We ran HSE06 on Li2AgI3 (Cmc21) and found that its computed Eg is 4.18 eV.

When rhombohedral La3Ba4H17 (R-3) is calculated with r2SCAN+rVV10, the computed Eg is 2.93 eV.

When cubic Os7Yb4Ge6 (Im-3m) is calculated with r²SCAN, the computed Eg is 0.00 eV.

When monoclinic CeTe2I2 (C2/m) is calculated with r2SCAN+rVV10, the computed Eg is 0.36 eV.